First-principles data

We ran r²SCAN on a H interstitial defect in ErLuNi (Pnma, No. 62) (remark: 4f moments left out) and found that its H–host binding energy for a single guest atom is 0.85 eV, its ΔV on adding one H atom is 2.1 Å³ and its change in total cell magnetisation on addition of one hydrogen atom is 0.00 Bohr magnetons.

When LiSbSeS (Cc, No. 9) is calculated with r2SCAN+rVV10, the density is 4.45 g/cm³, the formation energy with respect to competing phases is 17 meV/atom and the cohesive energy per atom is 3.30 eV atom⁻¹.